| Crystal | Symmetry | System | Theory | Remark | Result |
|---|---|---|---|---|---|
| 2H-SnS2 | P-3m1 | -2% biaxial strain in the (0001) plane | PBE+D3 | - | energy relative to the unstrained cell 8.642 meV/atom; mean in-plane stress, positive in tension -3.066 GPa |
| zincblende AlAs | F-43m, cubic | (110) in-plane biaxial strain of +1.5% | CHGNet 0.3.0 (machine-learned potential) | - | energy relative to the unstrained cell 1.451 meV/atom; mean in-plane stress, positive in tension 0.673 GPa |
| PtS | P42/mmc | -2.25% uniaxial strain along [001], other dimensions held | DFT (PBEsol) | - | energy relative to the unstrained cell 10.50 meV/atom; uniaxial stress, positive in tension -7.799 GPa |
| hexagonal diamond Si | P6₃/mmc, hexagonal | applied [1-100]–[11-20] shear of +2.25% | modified Tersoff (force field) | - | energy relative to the unstrained cell 2.060 meV/atom; shear stress 1.456 GPa |
| zincblende GaAs | - | +2.4% axial strain in the [110] direction | bond-order (force field) | - | energy relative to the unstrained cell 4.297 meV/atom; uniaxial stress, positive in tension 2.527 GPa |
| rhombohedral BaHgO₂ | R-3m, rhombohedral | under biaxial strain of -1.5% in the (0001) plane, other dimensions fixed | DFT (r2SCAN) | - | energy relative to the unstrained cell 3.879 meV/atom; mean in-plane stress, positive in tension -1.513 GPa |
| rutile-type IrO₂ | - | (100) in-plane biaxial strain of -1.5% | MACE-MPA-0 (machine-learned potential) | - | energy relative to the unstrained cell 3.703 meV/atom; mean in-plane stress, positive in tension -3.529 GPa |
| cubic InP | F-43m, cubic | (111) in-plane biaxial strain of +2% | DFT (LDA) | - | energy relative to the unstrained cell 8.797 meV/atom; mean in-plane stress, positive in tension 2.749 GPa |
| cuprite Cu₂O | - | (001) in-plane biaxial strain of +1% | DFT (PBEsol) | - | energy relative to the unstrained cell 0.312 meV/atom; mean in-plane stress, positive in tension 0.424 GPa |
| wurtzite ZnTe | - | (0001) in-plane biaxial strain of -1.2% | PET-MAD-S 1.6 (machine-learned potential) | - | energy relative to the unstrained cell 2.674 meV/atom; mean in-plane stress, positive in tension -1.275 GPa |
| B2NAs | P-4m2 | +2% biaxial strain in the (100) plane, other dimensions held | DFT (PBEsol) | - | energy relative to the unstrained cell 12.23 meV/atom; mean in-plane stress, positive in tension 10.09 GPa |
| Mo | Im-3m | +3% shear strain between [001] and [110] | DFT (PBEsol) | doubtful | energy relative to the unstrained cell 5.147 meV/atom |
| trigonal SrGaSnH | P3m1, trigonal | under biaxial strain of +1.6% in the (0001) plane, other dimensions fixed | PBE+D3(BJ) | - | energy relative to the unstrained cell 4.664 meV/atom; mean in-plane stress, positive in tension 2.034 GPa |
| cubic KTaO₃ | Pm-3m, cubic | (001) in-plane biaxial strain of -0.75% | DFT (PBEsol) | - | energy relative to the unstrained cell 2.522 meV/atom; mean in-plane stress, positive in tension -3.973 GPa |
| cubic Au | Fm-3m, cubic | (001) in-plane biaxial strain of -1% | DFT (PBEsol) | doubtful | energy relative to the unstrained cell -0.181 meV/atom |
| tetragonal SnSi₃ | P-4m2, tetragonal | (001) in-plane biaxial strain of +0.75% | PET-OMat-S (machine-learned potential) | - | energy relative to the unstrained cell 0.986 meV/atom; mean in-plane stress, positive in tension 0.890 GPa |